{"compound": "monoclinic HfO₂", "system": "Ru_Hf, N↑ − N↓ equivalent to 1 μB at q = -1 and 0 μB at q = -2", "method": "HSE06", "remark": "the host also self-traps holes; such energies were too low in their lab check", "vertical emission energy for radiative hole capture at charge state -2 [eV]": 3.17, "E_opt (vertical), hole photoionization to the valence band from charge -1 [eV]": 5.03}